DFT results

Bi2Ac (space group P21/c) by r2SCAN+rVV10 -> density 10.01 g/cm3, ΔE vs. competing phases 1 meV atom⁻¹, atomisation energy per atom 3.84 eV per atom
SnMgTe2 (space group P4/mmm) by r2SCAN+rVV10 -> density 5.68 g/cm3, ΔE vs. competing phases 57 meV atom⁻¹, atomisation energy per atom 3.17 eV per atom, total DOS at the Fermi energy 0.05 per eV per atom
Pd12O6BrCl11 (space group P21) by r2SCAN meta-GGA -> density 5.08 g/cm3, ΔE vs. competing phases 27 meV atom⁻¹, atomisation energy per atom 3.33 eV per atom
U2Fe3Co (space group R-3m) by r2SCAN meta-GGA -> density 13.14 g/cm3, ΔE vs. competing phases 113 meV atom⁻¹, atomisation energy per atom 4.92 eV per atom, total DOS at the Fermi energy 1.28 per eV per atom
TiPoTe (space group P3m1) by r2SCAN+rVV10 -> density 7.42 g/cm3, atomisation energy per atom 3.98 eV per atom, total DOS at the Fermi energy 0.46 per eV per atom
ZnCa4Si7 (space group Fmm2) by r2SCAN meta-GGA -> density 2.85 g/cm3, ΔE vs. competing phases 41 meV atom⁻¹, atomisation energy per atom 3.96 eV per atom, total DOS at the Fermi energy 0.37 per eV per atom
MgAg2O4 (space group I41/a) by r2SCAN+rVV10 -> density 6.44 g/cm3, ΔE vs. competing phases 76 meV atom⁻¹, atomisation energy per atom 3.69 eV per atom
Ti4AlN5 (space group P3m1) by r2SCAN meta-GGA -> density 4.95 g/cm3, ΔE vs. competing phases 29 meV atom⁻¹, atomisation energy per atom 6.48 eV per atom, total DOS at the Fermi energy 0.33 per eV per atom